Simulation summary

SrCaTi4O10 in P1, -1% biaxial strain in the (100) plane | HSE06 hybrid DFT | theoretical smallest direct gap 4.730 eV | energy relative to the unstrained cell 1.899 meV/atom | mean in-plane stress, positive in tension -1.974 GPa
NbTaLa2O8 in No. 5 | LC-ωPBE | theoretical smallest direct gap 11.06 eV
CdPbTe2 in No. 160 | DFT-LDA | theoretical smallest direct gap 1.283 eV
MgCdSe2 in No. 156, applied [11-20]–[1-100] shear of +2.4% | HSE06@PBE | theoretical smallest direct gap 2.037 eV
B2PSb in No. 156 | HSE12s | theoretical smallest direct gap 1.227 eV
Ga7As6Sb in R3m, on the lattice of Ga7P6Sb | DFT (PBEsol) | theoretical smallest direct gap 0.172 eV
beta-Bi2O3 | sX-LDA | theoretical smallest direct gap 2.390 eV | median energy of the optical transitions 6.456 eV [expt.: band gap = 2.58 eV (β, tetragonal)]
C13H10N4O5 in No. 5, ε_biax = +3% in the (010) plane, all other strains zero | HISS | theoretical smallest direct gap 3.552 eV